Calculated properties

La-Sc compound LaSc (P4/mmm, tetragonal) / LDA (remark: doubtful: the cell and its end members may not have kept one structure) / ΔH$_{mix}$ from the Fm$\bar{3}$m end members La and Sc 31.29 meV per atom